Computed values

According to DFT (PBEsol), Al1 C2 V1 (10-10) (space group P6_3mc, no. 186) (11.4 Å thick film) has a mean nearest-neighbour distance of 1.923 angstrom, an extent of the slab's atomic coordinates along the surface normal of 10.09 angstrom and a shortest nearest-neighbor distance of 1.839 angstrom.
According to DFT-LDA, a slab model of the (110) surface of cerium monotelluride (with a thickness of about 8 Å) has a cell parameter a of 3.756 angstrom, a lattice parameter b of 5.312 angstrom, a mean nearest-neighbour distance of 3.192 angstrom and an out-of-plane distance between the outermost atoms of 5.503 angstrom.
According to DFT (PBEsol), Al1 N2 Y1 (11-20) (space group R3m, no. 160) (6.8 Å thick film) has an electron affinity χ of 2.2 eV.
At the PW91 level, a V_Ir (q = 0) center in Ir1 O4 Ti1 (space group Cmmm, no. 65) (simulation box of 24 atoms) shows an electronic density of states near the Fermi level (within about 0.4 eV) of 0.494 states/eV per atom.
At the optB88-vdW level, T′-lanthanum copper oxide (100) (space group I4/mmm, no. 139) (9.9 Å thick film) shows an electronic density of states near the Fermi level (within about 0.2 eV) of 0.156 states/eV per atom.
According to WC, Cd1 Li2 P2 Zn1 (11-20) (space group R3m, no. 160) (6.3 Å thick film) has an electron affinity χ of 3.4 eV.
At the r2SCAN meta-GGA level, Ga2 Ge2 Sc1 Zr1 (010) (space group Amm2, no. 38) (7.7 Å thick film) shows a WF of 4.1 eV.
At the DFT (PBE) level, a Cl_Se center in a sheet of germanium(II) selenide (in-plane biaxial strain ε = -1%, substitution fraction 1/16) (remark: doubtful: the moment doesn't fit the electron count, so bands are partly filled on this k-mesh) shows a total spin magnetic moment of the cell of 0.500 μB and a max. atomic spin moment ms of 0.024 μB.
At the PBE+D3(BJ) level, an As_S center (site 3 of 3) in Mo1 S3 Se1 Ta1 (space group P3m1, no. 156) (1 in every 12 substituted) shows a cell parameter a of 3.260 angstrom, a unit cell dimension c of 12.17 angstrom, a mean dopant-site bond length (CN = 3) of 2.609 angstrom and a relative variation of the volume per atom of 0.200 %.
At the PBE+D3(BJ) level, a sheet of Sb2SeTe2 (space group R3m) (3 layers) shows an energy of cleavage of 0.5 J/m2.
At the DFT (PBEsol) level, a 2D sheet of Cl5 I1 Pb3 shows a mean nearest-neighbour distance of 2.923 angstrom, an out-of-plane distance between the outermost atoms of 3.446 angstrom, a cell parameter a of 7.503 angstrom, a mean bond length at the I site for 3-fold coordination of 3.216 angstrom and a mean bond length at the Cl site for 3-fold coordination of 2.894 angstrom.
According to PBE+D3(BJ), a 2D sheet of Al1 Ga1 In2 Se4 has an electron band mass of 0.19 m0.
According to rev-vdW-DF2, a neutral Mo-on-S antisite (site 3 of 3) in WMoS3Te (space group P3m1) (24-atom cell, from the pure elements) has a defect formation energy of 5.7 eV.
According to DFT (PBEsol), antifluorite dimagnesium stannide (110) (space group Fm-3m, no. 225) (14.3 Å thick film) has an ionization potential of 3.8 eV.
At the r2SCAN meta-GGA level, a slab model of the (001) surface of Co1 Rh1 (~8 Å thick ({10-11} of the parent hexagonal lattice)) shows a net magnetization of 1.4 μB/atom.
According to DFT (PBEsol), a V_Zn (q = 0) center (site 2 of 2) in zinc telluride (space group P6_3mc, no. 186) (simulation box of 32 atoms) (remark: doubtful) has a total spin magnetic moment of the cell of 0.115 μB and a max. atomic spin moment ms of 0.012 μB.